At the r2SCAN+rVV10 level, the reaction Si-H + H2O → Si-OH + H2 of one molecule with one Si-H bond in hydrogenated amorphous silicon-carbon alloy (a-SiC:H) with 42 at.% H (model composition Si$_{40}$C$_{44}$H$_{60}$) (at one 1.49 Å bond picked for a low transition state, with the attacked Si bonded to H at 1.49, C at 1.86, C at 1.90 and C at 1.92 Å, and the leaving H to 1 Si, in the product) (remark: the glass is a bond-switching model) shows a net Bader charge of the silicon atom under attack of 2.90 e and a partial charge (Bader) on the molecule's O of -1.47 e.

At the r2SCAN on r2SCAN+rVV10 geometries level, intact adsorbed EtOH on bare Cu(100) (coverage 0.99 per nm²) shows a work function Φ of the adsorbate/substrate system of 3.84 eV.

At the HSE06 on r2SCAN geometries level, a Zn atom (bonded to 4 O; 3.16 Å from the defect) at interstitial H (charge +1; as a hydroxyl; nearest metals In at 2.5 Å, In at 2.7 Å, In at 2.7 Å, Zn at 2.8 Å and Zn at 2.9 Å) in amorphous indium zinc oxide with an atomic In:Zn ratio of 1:1 (remark: such values missed their lab check; a learned potential made the glass; includes a lasting rearrangement of the glass) shows a ⁶⁷Zn NQCC (C_Q) of -14.6 MHz.

At the rev-vdW-DF2 level, the transition state for diffusion of F into the Si-terminated tetragonal MoSi2(112) surface (1.2 F atoms/nm², between its most stable site up to 2.15 Å deep and that 2.15 to 4.3 Å deep) shows a Δz of F from the topmost clean-surface atoms (positive outward) of -4.27 Å, a nearest-neighbor F–Si distance of 1.64 Å and a Bader net atomic charge Q(F) of -1.00 e.